Calculated properties

[r2SCAN+rVV10] rhombohedral Ga₄ZnAs₄S in R3m: V/N = 21.9 Å^3/atom
[DFT (r2SCAN)] cubic magnesium nickel oxide (Mg₃NiO₄) in Pm3̄m: V/N = 9.2 Å^3/atom